{"compound": "ordered InSe0.5S0.5", "space_group": "R3m, rhombohedral", "method": "BLYP+D3(BJ)", "formation energy [eV/atom]": -0.65}